Calculated properties

formula  symmetry  case  theory  result
CuBe4  I4/m  -  DFT (r2SCAN)  atomic volume 8.5 Å³/atom
CaV2O6  C2/m  -  r²SCAN+U, of the electrons alone, at long wavelengths  n_max − n_min 0.358; RI 2.162
Y3AgCuAuTe6  P3, trigonal  -  DFT (r2SCAN)  K_0 51 GPa
CdGaSbS  Pmn2_1, orthorhombic  temperature: 900, bands: hse06, carriers: electrons, doping: 19  strained cells' levels (r²SCAN, without spin-orbit coupling)  conduction-band deformation potential 6.1 eV
Ni2Cu3Zn4Ga  P4/mmm, tetragonal  -  DFT (r2SCAN)  decomposition energy (negative if stable) 10 meV atom⁻¹
ZnVO2  P3m1, trigonal  temperature: 300  Boltzmann equation in PET-OMat, on a structure that the potential relaxed and DFT didn't  average κ_L at 300 K (MLIP, BTE) 7.31 W/m-K; BTE-calculated κ_latt in the direction of easiest heat flow at 300 K (ML interatomic potential) 7.88 W/m-K; lattice thermal conductivity along the least conductive direction at 300 K (BTE, machine-learned potential) 6.16 W/m-K; κ_ph anisotropy ratio (max/min, 300 K, MLFF + BTE) 1.28; mean phonon thermal conductivity κ_ph at 300 K for isotopically pure material (Boltzmann transport, machine-learned force field) 7.41 W/m-K; avg. phonon linewidth/frequency (300 K, BTE, ML potential) 3.52 %
VReN4H4  Pmma, orthorhombic  -  an optimally tuned hybrid (PBE-based)  optimally tuned short-range exact-exchange fraction 10.1 %; Wannier function spread (tuning orbital) 3.97 Å²
GaAl3Sb4  P-43m, cubic  temperature: 300  Boltzmann equation in r²SCAN+rVV10  mean phonon thermal conductivity κ_ph at 300 K calculated using r2SCAN with van der Waals corrections 40.9 W/m-K; smallest eigenvalue of the κ_L tensor at 300 K (r2SCAN-BTE) 40.93 W/m-K; κ_L anisotropy (max/min) at 300 K from the r²SCAN phonon BTE 1.00; mean relative spectral width of the phonon modes at 300 K from Boltzmann transport theory at the r²SCAN level 0.33 %; off-diagonal fraction κ_OD/κ_L at 300 K (BTE, r2SCAN) 0.39 %